crystal  space group  functional  remark  result
trigonal MgHgZn₂O₄  P3m1  r²SCAN  -  calculated density 6.692 g/cm3; average nearest-neighbor distance 1.990 angstrom; a-axis length 3.290 angstrom; unit-cell edge length c 11.11 angstrom; average nearest-neighbor distance at the 4-coordinate O site 2.048 angstrom
monoclinic H₄SnAs₂F₂  C2/m  vdW-DF3-opt2  doubtful: it includes the strain energy of another functional's geometry  formation energy from the elements -0.6 eV per atom